DFT results

Crystal	Symmetry	Functional	Total magnetic moment per atom [Bohr magnetons per atom]
SrLaMnFeO$_6$	Pmma	r²SCAN+U	0.00
Ce$_2$FeO$_2$S$_2$	C2/m	r2SCAN	0.00
HfCoPtIn	F$\bar{4}$3m	r2SCAN	0.00
FeRu2(CO)6Cl6·3H2O	P-1	r²SCAN+U+rVV10	0.13
CuMn$_5$Te$_8$	F$\bar{4}$3m	r²SCAN+rVV10	1.43
MoCoIr$_2$	Amm2	r2SCAN	0.00
LuFe$_4$Ge$_2$	P4$_2$/mnm	r2SCAN	1.40
GeNb$_3$O$_6$	P6$_3$/mcm	r2SCAN	0.00
Rb$_4$PtO$_4$	C2/m	r2SCAN	0.00
Mn4Rh8Ga3Ge	R-3m	r2SCAN	1.12
SrCaCuS$_3$	Cmcm	r2SCAN	0.00
Cs2BaPu2O7	I4/mmm	r2SCAN	0.00
K$_3$NpO$_2$F$_5$	I4$_1$/amd	r2SCAN	0.09
C$_{18}$H$_{12}$Br$_2$MnN$_6$	P$\bar{1}$	r²SCAN+rVV10	0.00
Rb$_2$Ag$_2$F$_7$	P$\bar{1}$	r2SCAN	0.00
TaMo2Te4Se2	R3m	r²SCAN+rVV10	0.00